| Formula | Symmetry | System | Theory | Remark | Result |
|---|---|---|---|---|---|
| zinc-blende InP | F-43m | Na on In's site, charge -1, spin 1/2, about C3v symmetry, nucleus: P with 3 In at 2.50 to 2.51 Å and 1 Na at 2.66 Å, 4.55 Å from the atom with the most spin, mean of 3 alike | r2SCAN on HSE06 geometries | the isotropic part lacks core polarization | isotropic ³¹P hyperfine coupling constant 15.0 MHz; ³¹P anisotropic hyperfine coupling constant b (A∥ = a + 2b) 8.19 MHz |
| bixbyite In2O3 | Ia-3 | Bi on In's site, charge +1, spin 1/2, on the In site with 6 O at a mean 2.19 Å, about C2 symmetry, nucleus: In with 6 O at 2.11 to 2.26 Å, 3.44 Å from the atom with the most spin, mean of 2 alike | HSE | - | indium-115 quadrupole coupling constant eQV_zz/h 155 MHz; quadrupole asymmetry parameter 0.51; ∫(ρ↑ − ρ↓) dV over the atom's Voronoi cell -0.001 electrons; s-projected spin magnetization within the atom's PAW sphere -0.001 electrons; p-orbital spin population in the atom's PAW sphere -0.002 electrons |